First-principles data

hexagonal WRh₃ in P6₃/mmc, Ni replacing W, 1-in-6 replacement; r2SCAN; a: 5.446 Å; cell length c: 4.338 Å; average bond length at the dopant site (12 nearest neighbors): 2.707 Å; atomic volume change ΔΩ/Ω0: -0.809 %